DFT results

Q: What does RPBE give for alpha-cristobalite SiO2 in P41212 (remark: doubtful: it includes the strain energy of another functional's geometry)?
A: The formation energy per atom is -2.66 eV/atom.
As measured, it has a formation enthalpy of -906 kJ/mol (α-cristobalite, 298 K).

Q: What does r2SCAN+rVV10 give for Hf2Te8TiZr in P2/m, #10 (remark: doubtful: it includes the strain energy of another functional's geometry)?
A: The formation energy per atom is -0.93 eV/atom.